{"compound": "rock-salt GaN co-doped with 12.5 at.% Li and 25 at.% Zr (cation basis)", "system": "zero pressure, one Ga₃₀Zr₁₂Li₆N₄₈ SQS", "method": "r2SCAN+rVV10", "remark": "not checked against measurements", "a-axis lattice parameter [angstrom]": 4.404}
{"compound": "Au", "space_group": "Fm-3m, cubic", "system": "vacancy-mediated aluminum diffusion, on the Au sublattice, in a pair with one Au vacancy", "method": "r²SCAN", "net Bader charge of the Al atom in the transition state [e]": 1.98, "magnetic moment of Al at the transition state [Bohr magnetons]": 0, "relaxation volume at the saddle point [Å³]": -6.2, "d_min(Al-Au) at the TS [angstrom]": 2.50}
{"compound": "(001)-oriented monoclinic HfO₂ on amorphous SiO₂", "system": "O atom (bonded to 4 Hf at 2.07 to 2.35 Å; 2.6 Å from the defect's centre; 2.4 Å into the monoclinic HfO2 from the interface) at an O vacancy (charge +2; 3.5 Å into the monoclinic HfO2 from the interface) in a stack", "method": "PBEsol ΔSCF on HSE06 geometries", "remark": "atoms' shifts narrowly missed their lab check; one small model of the interface; atoms move off their sites; the defect has rebonded away from its first site", "O 1s XPS peak shift on the binding-energy scale, measured from the mean position inside the defect-free monoclinic-phase HfO₂ [eV]": 1.11, "O 1s initial-state BE shift relative to the average for atoms inside pristine monoclinic HfO₂ [eV]": 1.05, "final-state relaxation contribution to the O 1s BE shift relative to the average for atoms inside pristine monoclinic HfO₂ [eV]": 0.06}
{"compound": "indium-doped 4H-SiC (P6_3mc) with [In_Si] = 7.6×10²⁰ cm⁻³ (1.56% of that sublattice)", "system": "neutral dopants periodically arranged on hexagonal sites (4 C neighbors, symmetry 3m), undoped lattice constants from r2SCAN, SOC omitted", "method": "LAK on r2SCAN geometries", "remark": "not checked against measurements; another form is close in energy, and other methods may prefer it; its carriers are neither clearly free nor bound", "energy shift of the bottom of the conduction band on doping, with the cores of the host atoms lined up [eV]": 0.047, "conduction-band-edge spectral weight after doping [%]": 98, "In share of the CB edge [%]": 0.9, "minority-minus-majority spin splitting of the conduction band minimum (CBM) [eV]": 0.002}
{"compound": "Ru(cymene)(chd) adsorbed on Ru(10-15) precovered with 5.9 CO per nm²", "system": "1.69 nm² cell, chd: 1,3-cyclohexadiene, cymene: p-cymene", "method": "rev-vdW-DF2", "remark": "an adsorbate's ring lies on the surface, and has nearly left its metal", "net Bader charge of the adsorbate [e]": -0.17, "work function shift upon adsorption [eV]": -1.64, "wavenumber of the stiffest harmonic adsorbate mode [1/cm]": 3096}
{"compound": "polar orthorhombic (Pca21) Hf₀.₅Zr₀.₅O₂ with Zn on 3.12% of the cation sites and compensating vacancies on 1.56% of the O sites", "system": "biaxially strained (-2%) (111) film, single Zr₁₆Hf₁₅ZnO₆₃ SQS, coherent polarization reversal through the tetragonal structure", "method": "r²SCAN", "remark": "the same calculation in r2SCAN+rVV10 missed its lab check; the tetragonal structure is distorted; real films switch at far lower fields", "intrinsic coercive field from the maximum slope of the switching path, forward [MV/cm]": 12.6, "intrinsic coercive field from the maximum slope of the switching path, backward [MV/cm]": 8.0}
{"compound": "CH2CHCH adsorbed on Si-terminated NiSi2(111) precovered with 7.8 O per nm²", "system": "1.15 nm² cell", "method": "optB88-vdW//rev-vdW-DF2", "remark": "the same calculation in rev-vdW-DF2 missed its lab check on clean surfaces; the surface itself rearranges; the layer rearranges into a lower form than its reference; the layer has a lower arrangement that the search missed; the search may have missed a lower arrangement of the layer; may include a further rebuilding of the surface", "ΔE_f [CH₄(g)/H₂(g) reference] [eV]": 3.63, "E_ads − E_ads(clean surface), positive if weaker [eV]": 0.99}
{"compound": "reaction Rh(MeCp)(chd)* → Rh(chd)* + (MeCp)* on Rh(111) precovered with 7.6 O per nm²", "system": "1.57 nm² cell, chd: 1,3-cyclohexadiene", "method": "optB88-vdW//rev-vdW-DF2", "remark": "the same calculation in rev-vdW-DF2 missed its lab check on clean surfaces' barriers; includes a transfer of charge that depends on the cell, and is probably overstated; the layer has a lower arrangement that the search missed; the search may have missed a lower arrangement of the layer", "forward activation barrier from the adsorbed reactant [eV]": 0.97}